A neutral missing Zr atom (VZr) (5-fold site) in Zr2Sb in #139 (30-atom supercell, Zr-rich conditions) was studied in PET-OMat-S (machine-learned potential), where its energy of formation equals 1.91 eV.
A neutral Te-on-S antisite (TeS) (site 2 of 2) in Mo4S2Se3Te3 in #1 (pure-element reservoirs, 24-atom supercell) was studied in LDA (remark: doubtful: it includes the strain energy of another functional's geometry), where its energy of formation equals 1.15 eV.
Ta3TiVC5 in #160 was studied in mBEEF, where its DOS near EF (about ±0.4 eV) equals 0.348 states/eV per atom.
Within EAM (force field), PdAu4Ag4 in #139 is found to have an arithmetic mean of the Voigt and Reuss shear moduli of 34.94 GPa, a Hill Young's modulus EH of 96.73 GPa, an elastic stiffness constant C11 of 198.5 GPa, an elastic stiffness constant C12 of 92.74 GPa, an elastic stiffness constant C13 of 126.6 GPa and an elastic stiffness constant C33 of 164.5 GPa.
Within HISS, Sr2Mg2GaSn in #11 is found to have a calculated E_gap of 0.00 eV.
Within BEEF-vdW, a Nb-for-Cr substitution (NbCr) in CrIr3 in #221 (substituted fraction x = 1/8) (remark: doubtful) is found to have a total spin magnetic moment of the cell of 8.906 μ_B.
A Bi-for-Mn substitution (BiMn) in InMnF3 in #2 (substituted fraction x = 1/6) was studied in PBEsol+DMFT (remark: not the ground state), where its maximum dynamically screened moment of a d shell in the paramagnetic state equals 4.916 μ_B and its max. instantaneous d moment equals 4.925 μ_B.
Within LDA, a (110)-oriented IrAu8 surface in #139 (6.1 Å thick film) is found to have a WF of 5.07 eV.
Within PBEsol, TiMoN in P4/nmm is found to have an atomic volume of 11.6 A^3/atom.
a (001)-oriented ZrTi2Nb6 surface in #12 (14.0 Å thick film) was studied in HSE12s+SOC (remark: doubtful: it includes the strain energy of another functional's geometry), where its surface energy γ equals 2.27 J m⁻².
Within PET-OMat-S (machine-learned potential), Sc3RhNi2Sn3 in #189 (remark: without LO-TO splitting) is found to have a highest-frequency Γ mode without LO–TO splitting of 241 cm^-1.
Within r2SCAN+D3(BJ)+SOC, a B-for-C substitution (BC) (site 2 of 2) in Hf8C3N2 in #12 (substituted fraction x = 1/6) (remark: doubtful: it includes the strain energy of another functional's geometry) is found to have a ΔE_sub of 1.01 eV.
The (110) surface of Fr3FeF6 in Fm-3m (13.5 Å film) was studied in HSE06, where its surface energy γ equals 0.17 J m⁻².
a (010)-oriented Ge2Si2C surface in #8 (3.6 Å thick film) was studied in HSE06 (remark: doubtful: it includes the strain energy of another functional's geometry), where its surface energy γ equals 0.95 J m⁻².
Within SevenNet-l3i5 (machine-learned potential), CoPd2Ni4 in #160 (remark: without LO-TO splitting) is found to have a highest-frequency Γ mode without LO–TO splitting of 320 cm^-1.
Cu4InSn2Bi in #25 was studied in MACE-MPA-0 (machine-learned potential), where its polycrystalline transverse sound velocity equals 1.552 km/s and its Debye temperature from elastic wave velocities equals 191.8 K.
Within PBEsol, a neutral N interstitial (N_i) in Rh3Cu5 in #166 (32-atom supercell, Rh-rich conditions) is found to have an energy of formation of 0.46 eV.
a (11-20)-oriented CoPdNi5 surface in #160 (3.8 Å thick film) was studied in PBEsol, where its DOS near EF (about ±0.2 eV) equals 1.646 states/eV per atom, its spin polarization around the Fermi energy equals -77.35 % and its maximum local spin moment equals 1.964 μ_B.
Within PBEsol, Ir2CoZn in #119 is found to have an atomic volume of 12.8 A^3/atom.
TaNbNi2Al4 in #8 was studied in PET-OMat-S (machine-learned potential) (remark: without LO-TO splitting), where its highest-frequency Γ mode without LO–TO splitting equals 369 cm^-1.
Within HSE06, a (110)-oriented BaCaZnAs2 surface in #36 (4.2 Å thick film) is found to have a calculated E_gap of 1.78 eV.
Within MACE-MPA-0 (machine-learned potential), a (110)-oriented Ta3Ru4Al surface in #123 (6.5 Å thick film) is found to have a surface energy γ of 2.04 J m⁻².
Hf substituting for Zr in ZrTaC2 in R-3m (1 in 8) was studied in BEEF-vdW, where its DOS near EF (about ±0.4 eV) equals 0.266 states/eV per atom.
A neutral S-on-Se antisite (SSe) in SnPtS3Se in #8 (pure-element reservoirs, 36-atom supercell) was studied in r2SCAN+D3(BJ), where its energy of formation equals -0.28 eV.
Within PBEsol, LaZnAl in #44 is found to have a DOS near EF (about ±0.2 eV) of 0.528 states/eV per atom.
Within r2SCAN, the (100) surface of Zn5S4Te in I-4 (4.3 Å film) is found to have an electron affinity of 3.75 eV.
Within HSE06, a Li-for-Cu substitution (LiCu) (site 1 of 2) in kesterite Cu2ZnSnSe4 in #82 (substituted fraction x = 1/8) is found to have a ΔE_sub of -1.59 eV.
Within r2SCAN, a neutral missing vanadium atom (Va_V) (next to 5 C and 1 N) in Ti4V2C3N3 in #99 (calculated in a cell of 48 atoms) is found to have a DOS near EF (about ±0.4 eV) of 0.376 states/eV per atom.
a (11-20)-oriented LaAuAsH surface in #156 (8.7 Å thick film) was studied in r2SCAN (remark: doubtful: it includes the strain energy of another functional's geometry), where its surface energy γ equals 0.73 J m⁻².
Within r2SCAN, a neutral missing Rh atom (VRh) (14-fold site) in TaRh5Ga4 in #123 (calculated in a cell of 40 atoms) is found to have a DOS near EF (about ±0.4 eV) of 0.373 states/eV per atom.
Within HSE06, a (11-20)-oriented film of La2PdCuO6 (approx. thickness 8 Å, S instead of the outermost O) (remark: doubtful: a missing or small moment may come from starting with too little spin, or none) is found to have a WF of 6.68 eV.
The (11-20) surface of Y5N in R-3m (3.5 Å film) was studied in v2-sregTM, where its DOS near EF (about ±0.2 eV) equals 1.679 states/eV per atom.